We ran r2SCAN+U on CsNa2NpI8 (P2/m) and found that its volume is 46.7 Å^3/atom. When Rb(O₂)₄ (C2/m, No. 12) is calculated with r2SCAN+rVV10, the volume is 15.1 Å^3/atom. We ran r2SCAN+rVV10 on Na2Al2Se3S (C2) and found that its volume is 24.7 Å^3/atom. When MgIn₅ (C2/m, No. 12) is calculated with r²SCAN, the volume is 25.1 Å^3/atom. When TlMn2In2Cl7 (C2/m) is calculated with r2SCAN+U+rVV10, the volume is 26.6 Å^3/atom. We ran r²SCAN on SrTcO₃ (Imma, No. 74) and found that its volume is 12.4 Å^3/atom. When YScF₆ (Fm-3m, No. 225) is calculated with r²SCAN, the volume is 18.4 Å^3/atom. When Mg₁₃Fe (C2/m, No. 12) is calculated with r²SCAN, the volume is 21.7 Å^3/atom.